{"formula": "chalcopyrite-type ZnGeP₂", "case": "+2.25% [100]/[001] shear strain", "xc": "r2SCAN", "energy relative to the unstrained cell [meV/atom]": 2.238, "shear stress [GPa]": 1.602}
{"formula": "Ga₆P₂AsSb₃", "sg": "P3m1", "case": "under uniaxial strain of +1.2% in the [0001] direction", "xc": "r2SCAN", "energy relative to the unstrained cell [meV/atom]": 1.378, "uniaxial stress, positive in tension [GPa]": 1.462}
{"formula": "GaNbO₄", "sg": "F-43m", "case": "uniaxial ε_[110] = +1.5%, ε⊥ = 0", "xc": "N12", "energy relative to the unstrained cell [meV/atom]": 1.623, "uniaxial stress, positive in tension [GPa]": 1.777}
{"formula": "ordered Mg₀.₆Zn₀.₄Se", "sg": "I-4m2", "case": "under uniaxial strain of +2% in the [110] direction", "xc": "LDA+U", "energy relative to the unstrained cell [meV/atom]": 0.988, "uniaxial stress, positive in tension [GPa]": 0.716}